tetragonal MgCrON [No. 123]
functional: r²SCAN
absorption of a small sphere in water (400 to 700 nm): 6.1 μm²/μm³
absorption of a small sphere in water (700 to 1350 nm): 3.5 μm²/μm³

tetragonal RhIr2Zn5 [No. 139]
functional: r²SCAN
absorption of a small sphere in water (400 to 700 nm): 18 μm²/μm³
absorption of a small sphere in water (700 to 1350 nm): 5.3 μm²/μm³

tetragonal RhPdAl [No. 107]
functional: r²SCAN
absorption of a small sphere in water (400 to 700 nm): 21 μm²/μm³
absorption of a small sphere in water (700 to 1350 nm): 5.1 μm²/μm³

tetragonal Ni5Cu2Zn [No. 139]
functional: r²SCAN
absorption of a small sphere in water (400 to 700 nm): 19 μm²/μm³
absorption of a small sphere in water (700 to 1350 nm): 3.6 μm²/μm³

trigonal CuAsTeO6 [No. 163]
functional: r2SCAN+U
absorption of a small sphere in water (400 to 700 nm): 5.9 μm²/μm³
absorption of a small sphere in water (700 to 1350 nm): 3.1 μm²/μm³

Y2MnFe [R3m]
functional: r2SCAN+rVV10
absorption of a small sphere in water (400 to 700 nm): 19 μm²/μm³
absorption of a small sphere in water (700 to 1350 nm): 5.8 μm²/μm³

orthorhombic Sr3Si5 [No. 43]
functional: r²SCAN
absorption of a small sphere in water (400 to 700 nm): 14 μm²/μm³
absorption of a small sphere in water (700 to 1350 nm): 6.9 μm²/μm³

rhombohedral Ni3In2Se2 [No. 166]
functional: r²SCAN
absorption of a small sphere in water (400 to 700 nm): 14 μm²/μm³
absorption of a small sphere in water (700 to 1350 nm): 8.1 μm²/μm³